First-principles data

compound & symmetry & case & theory & remark & absolute Seebeck coefficient S(T = 300 K) at doping level N = 1e+18 cm⁻³ [μV K⁻¹] & absolute Seebeck coefficient S(T = 300 K) at doping level N = 1e+19 cm⁻³ [μV K⁻¹] & absolute Seebeck coefficient S(T = 300 K) at doping level N = 1e+20 cm⁻³ [μV K⁻¹] & absolute Seebeck coefficient S(T = 300 K) at doping level N = 1e+21 cm⁻³ [μV K⁻¹] \\
\hline
Cd1 Cu2 Se4 Si1 & I$\bar{4}$2m & hole carriers & r2SCAN + spin-orbit coupling & The undoped crystal's own electrons and holes change the coefficient by 10 μV/K or more up to 10¹⁹ per cm³ at 900 K, and the second set's often at heavier doping and lower temperature too. Those values hang on the gap, and on giving electrons and holes the same relaxation time. r2SCAN usually makes a gap too narrow. HSE06 gives these bands a gap of 1.45 eV & 563 & 368 & 194 & 81 \\